First-principles data

compound & symmetry & case & method & remark & result \\
\hline
Cs$_{3}$K$_{3}$Te$_{2}$SSe$_{3}$ & R3, No. 146 & - & DFT (LDA) & - & effective mass of electrons 0.34 m0 \\
Ag$_{5}$Sn & Cmmm, No. 65 & (100) facet, 6.3 Å thick film & LDA (VWN) & doubtful: it includes the strain energy of another functional's geometry & surface energy γ 1.12 J/m2 \\